At the HSE06 on r2SCAN geometries level, Ag_i in amorphous Zr₂Al₂O₇ (charge: +1, configurational average over supercells) (remark: not checked against measurements; a learned potential made the glass) shows an activation barrier for moving 10 Å from the ground-state site of 2.29 eV.
According to PBEsol on r2SCAN geometries, Ni_i in amorphous La₂Si₂O₇ (charge: 0, configurational average over supercells) (remark: not checked against measurements; a learned potential made the glass) has an activation barrier for moving 10 Å from the ground-state site of 1.67 eV.
At the HSE06 on r2SCAN geometries level, an excess Ge atom dissolved in methylated organosilicate (SiCOH), one –CH3 per Si (charge: 0, configurational average over supercells) (remark: not checked against measurements; the glass is a bond-switching model; a lower path may be missing) shows an activation barrier for moving 10 Å from the ground-state site of 2.90 eV.
At the HSE06 on r2SCAN geometries level, an extra Co atom in amorphous HfAl2O5 (charge +2, mean over cells) (remark: not checked against measurements; a learned potential made the glass; a lower path may be missing) shows an activation barrier for moving 10 Å from the ground-state site of 2.15 eV.